First-principles data

DFT-r2SCAN run on NpPuO5 [C2/c] finished: volume = 16.0 Å³ per atom